Computed values

* rock-salt aluminum nitride, +1.5% uniaxial strain along [001], other dimensions held: CHGNet 0.3.0+D3(BJ) (machine-learned potential) strain energy per atom 2.222 meV per atom, tension-positive uniaxial stress 5.141 GPa
* Co2CrGaO6 (space group No. 146), +1.6% biaxial strain in the (0001) plane: MACE-MPA-0 (machine-learned potential) strain energy per atom 2.223 meV per atom, mean biaxial stress (tension positive) 3.245 GPa